DFT results

[DFT-PBE] Ni3Fe in Pmmn, no. 59: electronic density of states near the Fermi level (within about 0.2 eV) = 0.844 states/eV per atom, spin polarization around the Fermi energy = -61.76 %, maximum local spin moment = 2.717 Bohr magnetons [observed: Ni3Fe (Pm-3m): ordered moment = 3 μB (for Fe, ordered alloy, approximate value, neutron scattering)]